crystal	symmetry	case	theory	electron affinity [eV]
NbN (niobium nitride)	I4₁md	(103)-oriented surface, terminated by Nb over NbN, from the bulk band edges	r2SCAN meta-GGA	3.95
ZnGaPS	R3m	(11-20) surface, ending in ZnGaPS over ZnGaPS, from the bulk band edges	r2SCAN meta-GGA	3.48
(110) stannite CuGaSe₄Zn₂ surface	-	terminated by Zn₂Se₂ over CuGaSe₂, from the bulk band edges	HSE06 hybrid DFT	4.12
(100) AsP₄Y surface	P2₁/m	terminated by Y over As, from the bulk band edges	r2SCAN meta-GGA	4.59